compound, space group, system, theory, wavenumber of the lowest-lying optical phonon at the Brillouin zone centre (negative if imaginary) [1/cm]
SrCo3Ga2 intermetallic, P6/mmm, on the lattice of SrIr3Ga2, PET-OMat-S (machine-learned potential), -38.76